DFT results

When the Ge–N complex (Ge_Al–N_i) in wurtzite AlN (charge +1, spin 1/2, about Cs symmetry, nucleus: Al with 4 N at 1.86 to 1.88 Å, 1.88 Å from the atom with the most spin) is calculated with HSE06 (remark: the isotropic part lacks core polarization), the ²⁷Al Fermi contact coupling A_iso is -17.1 MHz and the b(²⁷Al) = (A∥ − A_iso)/2 is -0.42 MHz.